First-principles data

At the TASK level, Bi2S2Se (space group Immm) shows a harmonic average of the effective mass of holes over crystal directions of 0.283 m0.

According to PBEsol+U, Mg2CdZnTe4 (space group P-42m) has a harmonic average of the effective mass of holes over crystal directions of 0.376 m0, a Hill-averaged shear modulus GH of 14.27 GPa, a Hill Young's modulus EH of 38.29 GPa, a C11 of 52.12 GPa and a C12 of 34.70 GPa.

According to vdW-DF3-opt1, ZnGeSe2 (space group P3m1, no. 156) has a harmonic average of the effective mass of holes over crystal directions of 0.542 m0.

According to LDA, LaAlCN2O2 (space group P3m1, no. 156) has a harmonic average of the effective mass of holes over crystal directions of 1.612 m0.

According to r2SCAN, RbLiTeO4 (space group I-4) (remark: doubtful) has a harmonic average of the effective mass of holes over crystal directions of 4.160 m0.

According to GLLB-SC, Zn3AsCl2I (space group Pm, no. 6) has a harmonic average of the effective mass of holes over crystal directions of 0.344 m0.

According to r2SCAN, Pb2Sn3HgS6 (space group Cm, no. 8) (remark: doubtful) has a harmonic average of the effective mass of holes over crystal directions of 0.555 m0.

According to PBEsol, ordered Mg0.8Cd0.2S (space group I-4m2, no. 119) has a harmonic average of the effective mass of holes over crystal directions of 0.746 m0, a Hill-averaged shear modulus GH of 17.94 GPa, a Hill Young's modulus EH of 48.86 GPa, a C11 of 89.80 GPa and a C12 of 35.73 GPa.